DFT results

CoTe2 (P63/mmc) was studied in SevenNet-l3i5 (machine-learned potential) (remark: doubtful: it includes the strain energy of another functional's geometry), where its energy per atom referenced to the Pnnm structure equals 130.8 meV/atom.